First-principles data

Crystal	Symmetry	Functional	me* [m_0]
Mg2SnZnO4	Pmm2, No. 25	HSE	0.36